r²SCAN+rVV10 gives Hg2ZnTeSe2 [I-4m2] an enthalpy of formation of -0.37 eV per atom.

r²SCAN+rVV10 predicts that W2TeS3 [P63/mmc] has an enthalpy of formation of -0.69 eV per atom.